Calculated properties

- Pnma BaI2(001) on P-31m SrSb2O6(11-20), fit 4: r2SCAN+rVV10 work of separation W_sep 0.666 J/m^2, d_min (film–substrate) 2.66 angstrom, interfacial dipole energy -0.301 eV
- F-43m HfPdSn(100) on Pm-3m BaSnO3(100): r2SCAN+rVV10 work of separation W_sep 2.22 J/m^2, d_min (film–substrate) 1.91 angstrom, interfacial dipole energy 0.622 eV
- Cmcm AgCuS(010)/Fd-3m Si(110) stack: r2SCAN+rVV10 work of separation W_sep 1.91 J/m^2, d_min (film–substrate) 2.14 angstrom, interfacial dipole energy 0.262 eV
- P6_3/mmc Hf(0001)/R-3m Al4C3(0001) stack: r2SCAN+rVV10 (remark: this method failed a lab check: work of separation) work of separation W_sep 3.15 J/m^2